(010) PbBaGeO$_4$ surface [P2$_1$2$_1$2$_1$, no. 19] by r2SCAN -> surface energy 0.53 J/m²
SrTa2O6 [Pnma], (101) surface by r2SCAN -> surface energy 1.09 J/m²
(20$\bar{2}$1) NiAs-type titanium arsenide surface by PBEsol -> surface energy 1.56 J/m²
CdZnTe$_2$ (cadmium zinc telluride) [I$\bar{4}$2d, no. 122], (102) facet by r²SCAN+rVV10 -> surface energy 0.40 J/m²
HfTi$_3$N$_2$ (hafnium titanium nitride) [Amm2, no. 38], (001) facet by r2SCAN -> surface energy 2.46 J/m²
(111) β-magnesium silver antimonide surface by r2SCAN -> surface energy 0.46 J/m²
Cu$_2$Nb$_8$O$_{21}$ (copper niobium oxide) [C2/m, no. 12], (310) facet by r2SCAN -> surface energy 0.96 J/m²
(100) FeSbTe surface [P2$_1$/c, no. 14] by r2SCAN -> surface energy 0.46 J/m²